Computed values

When one extra Mg atom in amorphous SiC:H containing 42% H (charge state q = +2, electron chemical potential at midgap, average over the cells' most stable sites) is calculated with r2SCAN+rVV10 on r2SCAN geometries (remark: not checked against measurements; the glass is a bond-switching model), the solution energy (against bulk Mg) is 2.73 eV and the solution energy (against a free Mg atom) is 0.91 eV.

We ran r2SCAN on r2SCAN+rVV10 geometries on one H2O molecule in porous carbon-doped oxide (SiCOH) with a methyl-to-silicon ratio of 2:3 (Si27C18O45H54 supercell) (at the minimum-energy site of one simulation cell, centre 2.34 Å from the closest atom of the guest-free glass, closest contact H···O = 1.99 Å) (remark: not checked against measurements; the glass is a bond-switching model) and found that its solution energy (from the free gas, negative if bound) is -0.38 eV.

We ran r2SCAN on the Si_N defect in TaN (P-6m2, hexagonal) (chemical potentials bounded by the elemental phases or spontaneous vacancy formation, competing compounds not considered) (remark: not checked against measurements; may not be converged with the cell's size) and found that its solution energy (Ta-rich, Si from bulk Si) is 3.56 eV and its solution energy (N-rich, Si from bulk Si) is 6.22 eV.

When Si on C's site in TiC (Fm-3m) (rich limits set by the pure elements or spontaneous vacancies, ignoring other compounds) is calculated with optB86b-vdW on r2SCAN geometries (remark: not checked against measurements), the solution energy (Ti-rich, Si from bulk Si) is 2.42 eV and the solution energy (C-rich, Si from bulk Si) is 3.28 eV.

When one H2O molecule in H-free amorphous silicon oxycarbide with 9 at.% C (Si42C10O64 model) (at the minimum-energy site of one simulation cell, centre 2.31 Å from the closest atom of the guest-free glass, closest contact H···O = 1.82 Å) is calculated with r2SCAN on r2SCAN+rVV10 geometries (remark: not checked against measurements; the glass is a bond-switching model; for the intact gas, which may also react with the glass), the solution energy (from the free gas, negative if bound) is -0.58 eV.

We ran PBEsol on r2SCAN geometries on an extra Li atom in organosilicate glass (SiCOH) with one methyl group to each Si (charge +1, Fermi level at mid-gap, mean over cells' lowest sites) (remark: not checked against measurements; the glass is a bond-switching model) and found that its solution energy (against bulk Li) is -1.24 eV and its solution energy (against a free Li atom) is -2.92 eV.

We ran RPBE on the B_i defect in Co (P63/mmc, hexagonal) (FM, most stable site, B with 6 Co neighbors, B chemical potential from B2H6/H2) (remark: this method missed its lab check on heats of solution) and found that its solution energy (without zero-point energy) is 0.72 eV and its solution energy (with zero-point energy) is 0.42 eV.

We ran r2SCAN on the Ti_W defect in W2C (P-31m, trigonal) (remark: not checked against measurements) and found that its solution energy (against bulk Ti and bulk W) is -2.04 eV.